crystal & space group & theory & result \\
\hline
Bi$_2$SeS$_2$ & R-3m & a fit to the RPA's screening (on r²SCAN's bands) & screening wave vector 1.20 Å⁻¹ \\
CaBi$_2$O$_4$ & C2/m & DD-r²SCANH with spin-orbit coupling & calculated VBM–CBM gap 4.27 eV \\
Nb3SeS3 & P63/m & DFT (r2SCAN) & V/N 20.6 Å³/atom \\
Y$_2$BeC$_2$ & I4/mmm & r²SCAN+rVV10 & G-modulus 46 GPa; Young's modulus of elasticity 122 GPa \\